When a sheet of MgFeClBr3 is calculated with DFT (r2SCAN), the largest spin moment on one atom is 3.581 μB.
We ran DFT (r2SCAN) on ordered Ta0.5Nb0.5N in Cmc2_1 and found that its lattice constant a is 5.762 Å, its lattice constant b is 5.889 Å and its lattice constant c is 5.100 Å.
We ran TPSS on a Mg5SSe3Te(100) slab in Imm2 (8.6 Å film) and found that its electron affinity is 3.26 eV.
When a sheet of WSeTe is calculated with HSE06@PBE (remark: doubtful), the electron affinity is 3.60 eV.
We ran DFT (PBEsol) on ScTaFe2 in Fm-3m (remark: doubtful: the average over energy may be far from the value at the Fermi level itself, and can even change the other way) and found that its density of states within about 0.4 eV of the Fermi level is 0.449 states/eV per atom.
We ran RPBE on a BeZnSe2(11-20) slab in P3m1 (3.9 Å film) and found that its calculated smallest direct gap is 3.764 eV.
When vanadium at the Mo position in a sheet of MoSSe (1 in 12) is calculated with DFT (PBE) (remark: doubtful), the ionization potential is 5.21 eV.
We ran SevenNet-l3i5 (machine-learned potential) on Pb at the Al position in A15 V3Al (1 in 8) and found that its substitution energy is 1.03 eV.